Relaxed structures from a DFT study of these cases:
- HfCl4 adsorbed on a full inhibitor layer of octylphosphonic acid (bound by OctPO3H2 → PC8H18O3* + ½ H2; 5.7 per nm²) on bare Ru(0001)
- the reaction HfCl4 → HfCl3* + Cl* at a full inhibitor layer of octylphosphonic acid (bound by OctPO3H2 → PC8H18O3* + ½ H2; 5.7 per nm²) on bare Ru(0001)
- the reaction [C8H18O3P]* + HfCl4 → Cl* + [C8H18O3P]HfCl3* at a full inhibitor layer of octylphosphonic acid (bound by OctPO3H2 → PC8H18O3* + ½ H2; 5.7 per nm²) on bare Ru(0001)
- HfCl4 adsorbed on a full inhibitor layer of octylphosphonic acid (bound by OctPO3H2 → PC8H18O3* + ½ H2; 5.7 per nm²), less one molecule per cell, on bare Ru(0001)

They can include metastable forms and reference structures, such as a clean host or a free molecule. Learned potentials proposed many of the starting structures, and made any amorphous part.

A slab (C64Cl4H144HfO24P8Ru100), relaxed in r2SCAN+rVV10 with the first 50 atoms held:
345
Lattice="13.485 0 0 -6.7425 11.6784 0 0 0 35" pbc="T T F"
Ru 0 1.557 6
Ru 2.697 1.557 6
Ru 5.394 1.557 6
Ru 8.091 1.557 6
Ru 10.788 1.557 6
Ru -1.349 3.893 6
Ru 1.348 3.893 6
Ru 4.045 3.893 6
Ru 6.742 3.893 6
Ru 9.439 3.893 6
Ru -2.697 6.229 6
Ru 0 6.229 6
Ru 2.697 6.229 6
Ru 5.394 6.229 6
Ru 8.091 6.229 6
Ru -4.046 8.564 6
Ru -1.349 8.564 6
Ru 1.348 8.564 6
Ru 4.045 8.564 6
Ru 6.742 8.564 6
Ru -5.394 10.9 6
Ru -2.697 10.9 6
Ru 0 10.9 6
Ru 2.697 10.9 6
Ru 5.394 10.9 6
Ru 1.348 0.779 8.126
Ru 4.045 0.779 8.126
Ru 6.742 0.779 8.126
Ru 9.439 0.779 8.126
Ru 12.136 0.779 8.126
Ru 0 3.114 8.126
Ru 2.697 3.114 8.126
Ru 5.394 3.114 8.126
Ru 8.091 3.114 8.126
Ru 10.788 3.114 8.126
Ru -1.349 5.45 8.126
Ru 1.348 5.45 8.126
Ru 4.045 5.45 8.126
Ru 6.742 5.45 8.126
Ru 9.439 5.45 8.126
Ru -2.697 7.786 8.126
Ru 0 7.786 8.126
Ru 2.697 7.786 8.126
Ru 5.394 7.786 8.126
Ru 8.091 7.786 8.126
Ru -4.046 10.121 8.126
Ru -1.349 10.121 8.126
Ru 1.348 10.121 8.126
Ru 4.045 10.121 8.126
Ru 6.742 10.121 8.126
Ru 8.1 1.556 10.245
Ru -1.356 3.898 10.25
Ru 1.353 3.892 10.245
Ru -4.045 8.559 10.249
Ru -1.359 8.564 10.248
Ru 6.742 8.559 10.25
Ru -0.001 1.551 10.254
Ru 2.7 1.555 10.254
Ru 5.39 1.563 10.267
Ru 10.787 1.561 10.26
Ru 4.051 3.896 10.26
Ru 6.741 3.898 10.26
Ru 9.441 3.903 10.262
Ru -2.7 6.232 10.261
Ru -0.004 6.233 10.253
Ru 2.695 6.227 10.265
Ru 5.398 6.234 10.262
Ru 8.098 6.232 10.275
Ru 1.347 8.567 10.261
Ru 4.048 8.554 10.253
Ru -5.397 10.892 10.257
Ru -2.699 10.904 10.267
Ru 0.003 10.888 10.257
Ru 2.697 10.897 10.259
Ru 5.398 10.892 10.262
Ru 1.356 0.776 12.276
Ru 4.049 0.795 12.316
Ru 6.759 0.778 12.266
Ru 9.446 0.78 12.292
Ru 12.135 0.776 12.288
Ru 0.006 3.121 12.275
Ru 2.693 3.115 12.28
Ru 5.392 3.13 12.312
Ru 8.095 3.101 12.267
Ru 10.806 3.139 12.304
Ru 1.31 5.44 12.27
Ru -1.36 5.475 12.267
Ru 4.052 5.476 12.3
Ru 6.751 5.489 12.317
Ru 9.455 5.48 12.348
Ru -2.712 7.772 12.277
Ru -0.031 7.791 12.301
Ru 2.705 7.771 12.308
Ru 5.419 7.778 12.273
Ru 8.091 7.782 12.283
Ru -4.041 10.1 12.303
Ru -1.353 10.118 12.287
Ru 1.364 10.108 12.307
Ru 4.062 10.084 12.286
Ru 6.736 10.088 12.313
O -1.278 10.274 14.349
O 1.355 0.719 14.39
O 9.465 0.687 14.398
O 12.112 0.841 14.421
O 8.064 3.051 14.35
O 2.711 3.17 14.365
O 11.01 3.194 14.438
O 1.058 5.43 14.351
O 1.544 10.083 14.43
O 4.172 0.8 14.49
O 6.719 0.757 14.49
O -0.001 2.959 14.545
O 5.268 3.342 14.533
O 3.97 5.431 14.472
O 0.044 7.772 14.466
O 4.028 10.147 14.54
O -4.194 10.219 14.496
O 6.761 10.165 14.473
O 9.352 5.305 14.581
O 2.55 7.458 14.645
H 6.849 1.712 14.705
H 0.767 2.34 14.667
H 6.12 4.525 14.657
O 6.872 5.245 14.669
H 3.218 6.668 14.68
H 4.881 10.613 14.713
P 12.081 2.264 14.941
P 3.886 3.948 14.914
P -5.52 10.982 14.918
P 2.665 10.955 14.931
P -1.385 11.664 14.932
P 8.199 4.418 15.001
P 1.114 6.811 14.961
H -4.048 9.251 14.96
H -0.905 8.32 15.491
H -3.063 5.756 15.555
O -3.902 8.09 15.559
O -2.448 6.174 16.263
O -1.447 8.463 16.348
P -2.78 7.691 16.47
C 12.042 2.161 16.735
C 3.739 3.907 16.709
C 8.199 3.964 16.745
C 1.014 6.557 16.735
H -0.561 10.539 16.747
C -5.507 11.054 16.713
C 2.629 11.055 16.737
C -1.224 11.406 16.708
H 2.915 0.747 16.777
H 8.936 3.151 16.783
H 7.222 3.491 16.904
H 2.67 3.924 16.946
H 1.637 5.674 16.91
H -0.016 6.248 16.937
H 9.091 0.413 16.954
H 12.65 1.288 16.993
H 11.009 1.899 16.99
H 4.086 2.913 17.005
H 4.776 11.153 16.953
H 5.504 5.111 17.087
H -5.067 10.11 17.054
H 1.81 10.423 17.088
H -2.194 11.036 17.056
H 6.938 11.028 17.054
H 1.387 1.487 17.157
H 0.036 3.647 17.232
C 1.976 0.576 17.312
H 7.019 1.168 17.282
H 4.001 5.964 17.318
H -1.611 4.225 17.379
H 2.442 8.042 17.361
H 4.085 9.622 17.427
C 4.488 4.995 17.48
C 3.923 10.703 17.471
C -0.97 3.357 17.557
H 9.48 5.409 17.646
H 0.762 8.523 17.58
C 6.059 0.792 17.652
H 5.39 1.655 17.713
C 1.453 7.678 17.665
C 8.497 4.979 17.832
H 7.774 5.803 17.799
H -3.574 9.109 18.113
C -3.227 8.07 18.169
H -4.101 7.479 18.453
C 2.2 0.332 18.796
H 5.856 9.137 18.832
H 10.397 0.593 18.902
H -1.248 8.545 18.852
H -3.896 11.129 18.912
C 3.893 11.2 18.913
C 6.244 0.179 19.041
C -0.949 2.981 19.035
C 4.54 4.665 18.966
H 0.163 10.985 18.952
H 5.1 3.729 19.095
C 1.51 7.191 19.108
H 1.243 0.043 19.242
H -0.356 2.064 19.152
H 9.129 3.425 19.169
C 8.513 4.334 19.213
H 2.168 6.313 19.158
C -2.117 7.981 19.207
H 5.98 11.598 19.194
H 3.761 1.758 19.269
H 3.525 4.446 19.324
H -1.785 6.942 19.314
H 11.52 2.718 19.359
H 0.52 6.842 19.419
H 3.067 10.719 19.449
H -1.466 11.463 19.383
H 7.506 4.002 19.492
H 6.156 5.998 19.497
C 2.774 1.459 19.639
H 2.134 2.348 19.567
H 0.628 4.312 19.646
H 2.982 8.609 19.719
C 5.197 11.01 19.686
H 7.792 1.477 19.783
H 4.559 6.65 19.808
C 5.677 9.567 19.824
H -0.983 4.947 19.928
C 5.156 5.731 19.861
C -0.381 4.031 19.976
H 10.083 5.574 19.974
C 6.802 1.122 20.095
C 2.018 8.24 20.08
H 1.342 9.107 20.075
H 6.166 2.015 20.162
H -5.696 9.893 20.185
C 9.078 5.257 20.28
H 8.474 6.174 20.328
H 4.881 8.966 20.276
H -2.898 9.565 20.427
C -2.558 8.529 20.557
H 7.195 8.338 20.713
C 6.939 9.403 20.672
H 5.071 11.453 20.679
H -3.431 7.972 20.918
H 3.5 0.095 21.122
C 2.876 0.999 21.088
H -0.593 9.064 21.243
H 5.828 4.319 21.33
C 5.242 5.247 21.304
H 1.88 0.679 21.426
H 0.232 2.58 21.437
C -0.325 3.527 21.413
H 0.823 11.279 21.41
C 6.902 0.474 21.471
H 2.845 6.849 21.489
C 2.176 7.72 21.5
H 9.748 3.714 21.623
H 4.236 4.966 21.645
C -1.455 8.487 21.601
C 9.158 4.64 21.668
H -1.101 7.453 21.709
H 5.916 0.085 21.758
H 4.42 2.349 21.751
H -1.34 3.283 21.753
H 1.212 7.35 21.866
H 8.155 4.344 21.999
H 1.32 4.767 22.043
H 6.861 6.495 21.987
C 3.431 2.007 22.08
H 2.792 2.9 22.102
H 3.683 9.133 22.122
C 6.808 9.931 22.097
H 6.633 11.012 22.082
H 8.398 1.796 22.279
C 5.84 6.235 22.293
H 5.27 7.174 22.27
C 0.313 4.501 22.392
H -0.256 5.441 22.403
H -2.694 5.849 22.374
C 2.72 8.749 22.481
H 2.049 9.617 22.515
H -4.561 10.115 22.509
C 7.407 1.417 22.556
H 6.749 2.296 22.606
H 5.921 9.49 22.566
C 9.77 5.588 22.687
H 9.208 6.531 22.676
C -5.445 9.639 22.938
H -2.228 10.054 22.851
H 8.235 8.565 22.982
C -1.888 9.017 22.959
H -2.758 8.451 23.31
H 4.2 0.54 23.44
C 3.534 1.41 23.478
H 6.441 4.751 23.721
C 5.866 5.686 23.713
H 0.074 9.538 23.665
H 2.553 1.019 23.772
Cl 11.399 0.951 23.824
H 0.958 3.006 23.791
C 0.397 3.949 23.809
H 3.524 7.291 23.834
C 7.485 0.769 23.932
C 2.888 8.183 23.884
H 1.437 11.599 23.884
H 4.848 5.409 24.01
C -0.791 8.958 24.009
H -5.552 10.001 23.964
H -0.618 3.702 24.144
H 10.389 4.127 24.138
C 9.799 5.051 24.109
H -0.439 7.922 24.105
H 6.507 0.346 24.189
H 5.013 2.789 24.249
H 1.916 7.838 24.249
H 8.783 4.772 24.409
C 4.036 2.389 24.527
H 2.034 5.212 24.457
H 7.487 6.905 24.476
H 4.469 9.512 24.543
H 3.353 3.236 24.634
C 6.454 6.658 24.726
H 5.889 7.593 24.745
H 8.896 2.179 24.781
C 1.037 4.916 24.793
H 0.442 5.827 24.889
H -2.073 6.29 24.864
C 3.478 9.179 24.866
H 2.85 10.07 24.947
C 7.93 1.731 25.025
H -3.675 7.004 25.044
H 7.215 2.549 25.146
C -3.118 6.064 25.094
H -1.626 10.486 25.268
C -1.23 9.468 25.375
H 4.133 1.916 25.506
H 6.447 6.242 25.735
H -2.065 8.858 25.735
H 1.134 4.477 25.788
H 3.577 8.753 25.866
H 8.021 1.228 25.991
Hf 12.13 1.186 26.012
Cl 0.915 0.788 26.129
H -3.165 5.706 26.122
H 0.722 10.103 26.072
C -0.1 9.459 26.394
H 0.305 8.451 26.519
Cl -1.8 3.286 26.846
H -0.434 9.807 27.373
Cl 4.306 11.373 27.39

A slab (C64Cl4H144HfO24P8Ru100), relaxed in r2SCAN+rVV10 with the first 50 atoms held:
345
Lattice="13.485 0 0 -6.7425 11.6784 0 0 0 35" pbc="T T F"
Ru 0 1.557 6
Ru 2.697 1.557 6
Ru 5.394 1.557 6
Ru 8.091 1.557 6
Ru 10.788 1.557 6
Ru -1.349 3.893 6
Ru 1.348 3.893 6
Ru 4.045 3.893 6
Ru 6.742 3.893 6
Ru 9.439 3.893 6
Ru -2.697 6.229 6
Ru 0 6.229 6
Ru 2.697 6.229 6
Ru 5.394 6.229 6
Ru 8.091 6.229 6
Ru -4.046 8.564 6
Ru -1.349 8.564 6
Ru 1.348 8.564 6
Ru 4.045 8.564 6
Ru 6.742 8.564 6
Ru -5.394 10.9 6
Ru -2.697 10.9 6
Ru 0 10.9 6
Ru 2.697 10.9 6
Ru 5.394 10.9 6
Ru 1.348 0.779 8.126
Ru 4.045 0.779 8.126
Ru 6.742 0.779 8.126
Ru 9.439 0.779 8.126
Ru 12.136 0.779 8.126
Ru 0 3.114 8.126
Ru 2.697 3.114 8.126
Ru 5.394 3.114 8.126
Ru 8.091 3.114 8.126
Ru 10.788 3.114 8.126
Ru -1.349 5.45 8.126
Ru 1.348 5.45 8.126
Ru 4.045 5.45 8.126
Ru 6.742 5.45 8.126
Ru 9.439 5.45 8.126
Ru -2.697 7.786 8.126
Ru 0 7.786 8.126
Ru 2.697 7.786 8.126
Ru 5.394 7.786 8.126
Ru 8.091 7.786 8.126
Ru -4.046 10.121 8.126
Ru -1.349 10.121 8.126
Ru 1.348 10.121 8.126
Ru 4.045 10.121 8.126
Ru 6.742 10.121 8.126
Ru 8.098 1.557 10.247
Ru -1.354 3.897 10.247
Ru 1.354 3.893 10.244
Ru -4.045 8.558 10.247
Ru -1.357 8.567 10.245
Ru 0 1.549 10.255
Ru 2.701 1.554 10.254
Ru 5.39 1.562 10.27
Ru 10.787 1.56 10.259
Ru 4.052 3.894 10.259
Ru 6.739 3.896 10.261
Ru 9.44 3.901 10.258
Ru -2.697 6.234 10.252
Ru -0.004 6.234 10.252
Ru 2.695 6.228 10.264
Ru 5.398 6.234 10.261
Ru 8.092 6.232 10.27
Ru 1.347 8.569 10.261
Ru 4.049 8.556 10.254
Ru 6.741 8.561 10.25
Ru -5.396 10.888 10.262
Ru -2.7 10.902 10.273
Ru 0.003 10.889 10.26
Ru 2.697 10.897 10.26
Ru 5.398 10.892 10.265
Ru 1.358 0.767 12.278
Ru 4.045 0.791 12.318
Ru 6.758 0.781 12.271
Ru 9.446 0.783 12.289
Ru 12.136 0.779 12.291
Ru 0.009 3.121 12.27
Ru 2.694 3.113 12.279
Ru 5.393 3.132 12.32
Ru 8.097 3.108 12.272
Ru 10.808 3.142 12.298
Ru 1.311 5.442 12.272
Ru -1.359 5.475 12.265
Ru 4.053 5.475 12.293
Ru 6.743 5.492 12.315
Ru 9.446 5.486 12.321
Ru -2.709 7.771 12.27
Ru -0.032 7.794 12.299
Ru 2.704 7.773 12.307
Ru 5.421 7.777 12.274
Ru 8.089 7.779 12.281
Ru -4.038 10.081 12.318
Ru -1.353 10.114 12.296
Ru 1.364 10.111 12.312
Ru 4.061 10.086 12.293
Ru 6.735 10.087 12.32
O 1.369 0.685 14.381
O 9.469 0.703 14.383
O 12.117 0.862 14.427
O 8.109 3.081 14.359
O 2.714 3.173 14.363
O 11.029 3.222 14.428
O 1.065 5.441 14.358
O 3.972 5.44 14.44
O 1.544 10.102 14.44
O -1.276 10.264 14.371
O 4.156 0.782 14.48
O 6.7 0.768 14.495
O 0.015 2.979 14.523
O 9.334 5.386 14.48
O 0.034 7.78 14.455
O 6.74 10.163 14.489
O 5.262 3.342 14.562
O 2.55 7.473 14.622
O -4.215 10.153 14.551
O 4.021 10.159 14.561
H 6.776 1.725 14.709
H 0.8 2.392 14.666
H 3.216 6.685 14.661
H 4.885 10.605 14.735
H 6.157 4.493 14.765
O 6.892 5.223 14.83
P 12.097 2.288 14.935
P 3.881 3.967 14.912
P 1.111 6.831 14.95
P -5.535 10.965 14.946
P 2.663 10.979 14.938
P -1.399 11.657 14.938
P 8.263 4.442 15.014
H -4.064 9.301 15.134
H -3.107 5.889 15.391
H -0.945 8.374 15.548
O -2.45 6.211 16.111
O -3.956 8.279 16.157
O -1.405 8.474 16.441
H 2.887 0.816 16.735
C 12.07 2.222 16.729
C 3.672 4.014 16.7
C 8.644 4.042 16.728
H 9.739 3.991 16.72
C 1.016 6.624 16.729
P -2.702 7.648 16.673
C -5.513 11.093 16.735
C 2.605 11.137 16.741
C -1.248 11.474 16.723
H -0.564 10.628 16.827
H 9.066 0.505 16.905
H 8.295 3.015 16.869
H 2.592 3.994 16.882
H -0.012 6.308 16.931
H 12.655 1.342 17.009
H 1.345 1.558 17.036
H 11.031 1.998 16.997
H 1.649 5.763 16.957
H 4.749 11.233 16.989
H 4.047 3.063 17.084
H 5.362 5.316 17.089
H -5.031 10.183 17.109
H 1.777 10.524 17.104
H -2.213 11.107 17.087
H 6.937 11.054 17.089
H 6.967 1.296 17.191
H 0.108 3.68 17.182
H 3.823 6.122 17.159
C 1.94 0.667 17.262
H -1.52 4.314 17.288
C 4.329 5.188 17.427
H 2.448 8.091 17.382
H 0.785 8.665 17.364
H 5.325 1.816 17.505
C -0.909 3.432 17.509
H 4.038 9.739 17.543
C 3.883 10.821 17.517
C 5.997 0.956 17.572
H 8.257 5.98 17.627
C 1.414 7.804 17.601
C 8.172 4.917 17.88
H 7.111 4.732 18.075
C -2.708 7.463 18.459
H -2.018 6.64 18.675
H -3.704 7.124 18.748
C 2.134 0.528 18.761
H 10.333 0.795 18.846
H 10.033 4.86 18.943
C 4.284 4.974 18.935
C 3.832 11.406 18.927
C 6.141 0.524 19.029
C -0.919 3.112 18.999
H -1.325 9.04 18.967
H 5.732 9.315 19.028
H -3.951 11.348 18.953
C 8.985 4.597 19.129
C 1.276 7.456 19.076
H -3.013 9.504 19.107
H 0.068 11.333 19.074
H 12.664 0.117 19.186
H 1.171 0.252 19.203
H 3.664 2 19.191
H -0.307 2.217 19.168
H 4.864 4.073 19.174
H 3.254 4.737 19.233
H 11.548 2.835 19.302
H 8.982 3.512 19.291
H 1.865 6.555 19.289
H 0.234 7.188 19.292
C -2.31 8.682 19.285
H 5.168 0.168 19.393
H 2.023 2.599 19.361
C 2.662 1.723 19.534
H 5.816 6.388 19.504
H 3 10.957 19.481
H 7.671 1.903 19.646
H 0.599 4.511 19.625
H 4.184 7.018 19.62
H 2.741 8.866 19.742
C 5.127 11.266 19.723
H -1.039 5.11 19.804
C 4.793 6.122 19.795
H 6.039 2.503 19.88
C -0.417 4.213 19.917
H 1.094 9.455 19.858
C 6.664 1.604 19.965
C 1.722 8.566 20.01
C 5.58 9.832 19.982
H 8.334 6.356 20.195
H -5.798 10.211 20.283
C 8.5 5.287 20.393
H 4.778 9.289 20.497
H 11.748 0.116 20.675
H 7.521 4.882 20.679
C -2.286 8.332 20.768
C 6.86 9.723 20.811
H -1.643 7.453 20.911
H 7.141 8.666 20.884
C 2.693 1.38 21.017
H -3.292 8.023 21.082
H 3.327 0.494 21.152
H 1.686 1.066 21.325
H -3.04 5.564 21.256
C 4.754 5.743 21.272
C 6.704 1.154 21.42
C -0.427 3.772 21.374
H 5.341 4.827 21.414
H -0.796 9.767 21.368
H 7.351 0.27 21.502
H 0.202 2.878 21.483
H 3.725 5.471 21.544
C 1.688 8.152 21.471
H -1.442 3.458 21.646
C 9.475 5.144 21.552
H 2.323 7.266 21.601
H -2.446 10.326 21.559
H 5.703 0.82 21.722
H 4.189 2.784 21.671
H 0.673 7.83 21.735
C -1.799 9.447 21.678
H 9.659 4.081 21.752
H 2.544 3.361 21.851
C 3.177 2.471 21.954
H 6.295 7.067 21.979
H 8.196 2.55 22.098
H 1.05 5.178 22.078
H 4.674 7.72 22.131
C 5.263 6.801 22.238
H 3.151 9.572 22.183
C 6.759 10.299 22.22
H 6.561 11.375 22.175
H 6.547 3.107 22.319
H -0.605 5.721 22.27
C 7.192 2.22 22.392
C 0.042 4.838 22.352
C 2.141 9.228 22.446
H 1.492 10.108 22.356
H 8.756 6.873 22.601
H -4.597 10.528 22.562
H 5.896 9.853 22.73
C 8.999 5.825 22.824
C -5.462 10.054 23.034
C -1.777 9.031 23.143
H 8.234 8.984 23.108
H 8.061 5.364 23.158
H -1.113 8.163 23.262
C 3.171 1.997 23.401
H -2.778 8.686 23.432
H 3.808 1.108 23.48
H -2.534 6.245 23.602
H 2.161 1.659 23.66
C 5.22 6.339 23.688
Cl 10.972 1.374 23.752
C 7.225 1.736 23.837
C 0.05 4.35 23.794
H 5.814 5.422 23.785
H -0.338 10.489 23.799
H 7.888 0.866 23.899
H 0.713 3.48 23.871
C 10.022 5.781 23.949
H 4.194 6.054 23.947
C 2.13 8.73 23.884
H -0.96 3.996 24.041
H 2.765 7.839 23.952
H -5.545 10.45 24.049
H -2.005 11 23.953
H 6.229 1.378 24.121
H 1.118 8.397 24.137
C -1.338 10.14 24.084
H 4.659 3.369 24.168
H 10.271 4.736 24.166
C 3.639 3.048 24.393
H 3.003 3.936 24.355
H 6.766 7.655 24.443
H 8.669 3.189 24.548
H 1.455 5.82 24.539
H 5.133 8.298 24.613
C 5.732 7.385 24.667
H 3.616 10.096 24.662
C 7.686 2.8 24.822
H 6.995 3.648 24.842
C 0.471 5.417 24.792
H -0.236 6.252 24.79
C 2.599 9.766 24.889
H 1.962 10.654 24.869
H -4.225 7.508 25.012
C 9.539 6.47 25.216
H 3.624 2.672 25.419
H 8.659 5.967 25.624
C -1.336 9.738 25.553
H 5.698 7.026 25.697
H -0.645 8.899 25.7
H 7.749 2.406 25.84
H 0.52 5.025 25.81
H -2.33 9.362 25.822
Hf 11.731 1.647 25.925
H 2.594 9.376 25.907
Cl 0.516 1.243 26.039
H -3.176 6.481 25.99
H 0.047 11.262 26.24
H 5.093 0.048 26.356
C -0.954 10.89 26.472
Cl 11.254 3.737 26.769
Cl 10.669 0.146 27.306
H -0.964 10.591 27.522
